First-principles data

PET-OMAD-S (machine-learned potential) gives InAl₅P₆ (Cm) a θ_D^el of 442.4 K.
optB88-vdW gives HgZn₃S₃Se (P3m1) a θ_D^el of 246.3 K.
GGA-PBEsol gives ordered CsCl₀.₅I₀.₅ (R3̄m) a θ_D^el of 113.0 K.
r²SCAN predicts that rock-salt ZnO (Fm-3m) has a θ_D^el of 499.6 K. Experiment gives ZnO (P63mc) a Debye temperature of 416 K.
PET-MAD-S 1.6 (machine-learned potential) predicts that SnSi₅C₂Ge₄ (Cm) has a θ_D^el of 475.1 K.
GGA-PBE predicts that CdZn₄SSe₄ (R3m) has a θ_D^el of 234.1 K.
GFN1-xTB (tight binding) predicts that Ga₅P₃AsSb (Cm) has a θ_D^el of 306.6 K.
GGA-PBE gives TiTaRu₂ (P4/mmm) a θ_D^el of 341.0 K.